First-principles data

- Sn4SSeTe2 (space group Pm), on the lattice of Ge4SSeTe2: DFT (LDA) (remark: doubtful) density of states within about 0.2 eV of the Fermi level 0.064 states/eV per atom
- intermetallic PdNiSn8 (space group #21): TPSS density of states within about 0.2 eV of the Fermi level 0.341 states/eV per atom
- PtPdSi (space group I-4m2): WC density of states within about 0.2 eV of the Fermi level 0.424 states/eV per atom, mean Fermi velocity 6.846 10⁵ m/s
- cubic Laves phase LuAl2 (space group #227): DFT-PBEsol density of states within about 0.2 eV of the Fermi level 0.615 states/eV per atom